With PBEsol, we obtain for In4NP2As (Amm2) (8 GPa) a lattice constant a of 3.869 Å, a unit-cell edge length b of 7.892 Å, a cell length c of 11.13 Å, a theoretical density of 5.963 g/cc and a mean nearest-neighbor separation of 2.308 Å.
With MACE-MPA-0 (machine-learned potential), we obtain for RhPt3O8 (P2/m) a lowest q = 0 optical phonon frequency ν_opt (minus sign if imaginary) of 100.6 cm⁻¹.
With GFN1-xTB (tight binding), we obtain for GeSi5C6 (P3m1) (ε_biax = -4.5% in the (0001) plane) an E_strain of 74.63 meV per atom and a direction-averaged in-plane stress σip (positive for tension) of -24.72 GPa.
With PBE, we obtain for InGa5N6 (Cm) (-1% biaxial strain in the (001) plane) a calculated band gap Eg of 1.12 eV.
With PBE, we obtain for WC-type NbN (P-6m2) (+1% uniaxial strain along [0001], other dimensions held) a lowest q = 0 optical phonon frequency ν_opt (minus sign if imaginary) of 500.0 cm⁻¹.
With PBEsol, we obtain for ordered InP0.5As0.5 (P-4m2) (+1% strain applied along the [001] axis) an E_strain of 0.388 meV per atom and a stress along the uniaxial loading direction (positive for tension) of 0.513 GPa.
Calculations on GaSnB2 (R-3m) (7.5 GPa) with LDA+SOC yield a calculated band gap Eg of 0.00 eV.
Calculations on TaVMoSi6 (P2) (at 6 GPa) with CHGNet 0.3.0 (machine-learned potential) yield an average volume per atom of 13.3 Å³/atom.